DFT results

| crystal | symmetry | system | functional | remark | result |
|---|---|---|---|---|---|
| monoclinic HfO2 | P21/c | Y on Hf's site, charge 0, spin 1/2, about C1 symmetry, nucleus: O with 3 Hf at 2.05 to 2.16 Å, 2.62 Å from the atom with the most spin | r2SCAN on HSE06 geometries | a lower, rearranged state exists | CQ(¹⁷O) -1.64 MHz; ∫(ρ↑ − ρ↓) dV over the atom's Voronoi cell 0.109 electrons |
| amorphous indium zinc oxide with an atomic In:Zn ratio of 5:1 | - | O atom (bonded to 2 In and 1 Zn; 2.62 Å from the defect) at interstitial H (charge -1; as a hydroxyl; nearest metals Zn at 2.5 Å, In at 2.6 Å, In at 2.8 Å, In at 2.9 Å and In at 2.9 Å) | HSE06 on r2SCAN geometries | such values missed their lab check; a learned potential made the glass; it may ionize in a larger cell; metals trap two of the electrons, and in HSE06 such forms are almost never as stable as charge +1; includes a lasting rearrangement of the glass; the sign means little, as η is near 1 | ¹⁷O C_Q 2.63 MHz |
| gaseous MoO2(OOH)Br | - | - | ωB97X-D3(BJ) | - | molecular dipole moment 2.59 D |
| amorphous SiO₂ with 4.1 OH/nm² | - | reaction O-[C4H12NSi]* + AlMe2(OiPr) → O-AlMe(OiPr)* + [C4H12NSi]Me (AlMe2(OiPr) = isopropoxodimethylaluminium) at a full inhibitor layer of bis(dimethylamino)dimethylsilane (bound by SiMe2(NMe2)2 + H* → SiC4H12N* + C2H7N; 2.1 per nm²), 1.45 nm² cell | r2SCAN+rVV10 | not checked against measurements; one patch of a glass that a learned potential made; the slab has a lower form | ETS relative to the separated reactants 0.59 eV; activation barrier from the adsorbed state 2.03 eV; reaction energy with the products still adsorbed, referenced to the separated reactants -1.56 eV; overall reaction energy, separated reactants to separated products -0.29 eV |
| gas-phase reaction V(SiH3)Cl3 → VCl3 + SiH3 | - | - | r2SCAN-D4//PBE0-D3(BJ) | not checked against measurements | DH_298 (bond dissociation enthalpy) 149.0 kJ mol⁻¹ |
| gaseous WCl4(OH)⁺ | - | singlet, cation of: tetrachloro(hydroxo)tungsten | ωB97X-D3(BJ) | - | widest Cl–W–O angle 179 degrees |
| hydroxylated α-Al₂O₃(0001) with 15.3 bridging OH/nm² | - | reaction O-H* + (O)2MoCl3* → (O)3MoCl2* + HCl (later ligand exchange; following O-H* + MoCl5 → O-MoCl4* + HCl and then O-H* + O-MoCl4* → (O)2MoCl3* + HCl; the grafted Mo is bonded to two O and one OH of the surface), 1.37 nm² cell | r2SCAN+rVV10 | - | new Mo-O bond length in the product 1.88 Å |
| clean Pt(111) | - | MoO2Cl2 adsorbed on a full inhibitor layer of (dimethylamino)trimethylsilane (bound by SiMe3(NMe2) → SiC5H14N* + ½ H2; 1.8 per nm²), 1.67 nm² cell, gas at 10 Pa | transition-state theory on rev-vdW-DF2//r2SCAN+rVV10 | not checked against measurements; with estimated vibrations | log10 θeq of the intact molecule at 400 °C, neglecting reactions -9.4 |
| tetragonal zirconium dioxide | - | K_Zr center | DD-RSH-CAM | - | (-/3-) thermodynamic transition level above the valence band edge 2.52 eV; (-/3-) thermodynamic transition level below the conduction band edge 4.14 eV |
| the reaction N2* → 2 N* on Sc/Si-terminated ScSi(010) (axes c < a < b) | - | - | harmonic transition-state theory on r2SCAN+rVV10//rev-vdW-DF2 | the same calculation in rev-vdW-DF2 missed its lab check on barriers; an earlier saddle may be higher; no saddle was found on the path | log10 of the forward rate constant in s⁻¹ at 200 °C 12.1; log10 of the forward rate constant in s⁻¹ at 300 °C 12.2; log10 of the forward rate constant in s⁻¹ at 400 °C 12.3; reactive sticking coefficient at 300 °C (log10) 0.0 |
| amorphous oxide with a metal composition of In:Ga:Zn = 4:2:3 | - | O atom (bonded to 3 In and 1 Zn; 3.62 Å from the defect) at an O vacancy (charge +2; the missing O was bonded to 3 In and 1 Ga; nearest metals In at 2.0 Å, In at 2.4 Å, In at 2.7 Å, Ga at 2.9 Å and In at 3.2 Å) | DFT (r2SCAN) | not checked against measurements; a learned potential made the glass; without the cell's charged background, about 0.2 eV higher per unit of positive charge; with the core hole its sign may differ | initial-state O 1s core-level binding energy shift relative to the O average in the defect-free film 0.26 eV; ΔEB(O 1s, initial state) with respect to the same site in the defect-free cell 0.06 eV |
| gaseous SiF3(OSiH3) | - | name: trifluoro(siloxy)silane | ωB97X-D3(BJ) | - | zero-point energy correction 1.101 eV |
| diamond cubic silicon | - | (In_Si + Al_Si) complex, charge -1, spin 1/2, about C3v symmetry, nucleus: Si with 4 Si at 2.35 to 2.36 Å, 7.92 Å from the atom with the most spin, mean of 3 alike | DD-PBE0 on HSE06 geometries | - | ∫(ρ↑ − ρ↓) dV over the atom's Voronoi cell 0.013 electrons |
| short-circuited capacitor of tetragonal P42/nmc HfO₂(100) with Ti-terminated TiN(111) electrodes | - | 8 cation planes thick, clamped to the polar phase's lattice, pseudocubic indices, fourfold axis in the plane along the polar phase's long axis, rock-salt TiN strained to fit the film, abrupt single-domain model | HSE06 band edges on the r2SCAN+rVV10 line-up | this method missed its lab check | two-interface average electron barrier Φe 1.20 eV; (Φp,top + Φp,bottom)/2 5.04 eV |
| Mo in place of one Si atom in the top plane of the Si-terminated MnP-type RhSi(011) surface | - | axes b < a < c | rev-vdW-DF2 | this method missed its lab check on pure metals; magnetic, but relaxed without spin | E_f(Mo_Si) with respect to solid Mo and Si 3.29 eV |
| (001) face of bare monoclinic WO₃ | - | ordered monolayer of the sulfonic acid C18H38O3S (R-SO3H → RSO3* + H*, R = octadecyl, H* on a surface anion) | BEEF-vdW on rev-vdW-DF2 geometries | this kind of calculation missed its lab check; at one density or more, protons moved, so the layer isn't quite the equation's product | coverage Γ with the lowest energy per adsorbed molecule (1.84 or 3.69) 3.69 molecules/nm² |
| an O vacancy near the interface of amorphous Al2O3 on amorphous InGaZn4O7 | - | 5.2 Å into the amorphous Al2O3 from interface 1, total charge 0, reaction: the O vacancy + H2 → 2 H on its cations | DFT (r2SCAN) | one path at one site in one model; may include a change elsewhere in the stack; only H's modes are counted, with one too many at the saddle; not checked against measurements | forward-barrier shift from zero-point motion with hydrogen -0.139 eV; zero-point vibrational energy (ZPVE) correction to the forward barrier height, deuterium case -0.099 eV; zero-point contribution to the barrier of the back reaction with hydrogen -0.121 eV; ZPVE correction to the reverse reaction barrier with D -0.085 eV; ZPE correction to the reaction energy (H) -0.019 eV; zero-point vibrational energy (ZPVE) correction to the energy of reaction, deuterium case -0.013 eV |
| gas-phase dissociative ionization e⁻ + GaH(OtBu) → Ga(OtBu) + H⁺ + 2 e⁻ | - | - | ωB97M-V//ωB97X-D3(BJ) | not checked against measurements | thermodynamic threshold energy at 0 K 14.45 eV |
| β-Ga2O3 | C2/m | C on O's site, on the O site with 3 Ga neighbours at a mean 1.87 Å, net spin 1 μB at charge +1 and 0 μB at charge 0 | HISS | one charge is never the lowest (negative U); the host also self-traps holes; such barriers missed their lab check, and real ones can be far lower | Marcus barrier height for hole trapping at the defect with charge 0 0.16 eV |
| Na₂In | C222₁ | r2SCAN structure, axes a < c < b | LAK + Boltzmann transport with a constant mean free path | not checked against measurements; its Fermi surface is small, so slight doping could change this greatly | orbital MR (B ⊥ I, Bλ = 100 T nm, three-axis average) 4.7 %; orbital MR (B ⊥ I, Bλ = 1000 T nm, three-axis average) 180 %; longitudinal orbital magnetoresistance Δρ/ρ at Bℓ = 100 T nm, averaged over three axes 0.98 %; longitudinal orbital magnetoresistance Δρ/ρ at Bℓ = 1000 T nm, averaged over three axes 9.7 % |
| P21/c monoclinic phase of ZrO₂ with N dopants at 3.12% of anion sites and charge-neutralizing O vacancies at 1.56% of sites | - | clamped to the polar phase's (001) plane at 0% biaxial strain, in its own lowest orientation, Zr32O61N2 cell | DFT (r2SCAN) | not checked against measurements | shortest edge length of the pseudo-cubic unit cell 5.075 Å; second-longest pseudocubic lattice parameter 5.281 Å; longest cell edge in the pseudocubic setting 5.325 Å |
| helium–lanthanum neutral-atom pair in isolation | - | lowest electronic state found, spin-unrestricted | scalar-relativistic r2SCAN | spin-contaminated, so the true ground state's may differ | net unpaired electron count at an internuclear distance of 0.1 Å 1; net unpaired electron count at an internuclear distance of 0.125 Å 1; net unpaired electron count at an internuclear distance of 0.4 Å 1; net unpaired electron count at an internuclear distance of 0.45 Å 1 |
| gaseous FeCpEt | - | name: (cyclopentadienyl)(ethyl)iron | ωB97M-V//ωB97X-D3(BJ) | not checked against measurements; a ground state's spin is unsure; a structure keeps a stray imaginary mode | adiabatic ionization energy 7.32 eV |
| clean Ru(0001) | - | reaction [C6H6N]* + Ru(cymene)(chd) → [C6H6N]Ru(cymene)* + chd (Ru(cymene)(chd) = (1,3-cyclohexadiene)(p-cymene)ruthenium) at a full inhibitor layer of aniline (bound by aniline → C6H6N* + ½ H2; 1.9 per nm²), 1.57 nm² cell | rev-vdW-DF2//r2SCAN+rVV10 | not checked against measurements; from a constrained structure, not a true saddle | ETS relative to the separated reactants 1.43 eV; activation barrier from the adsorbed state 2.42 eV |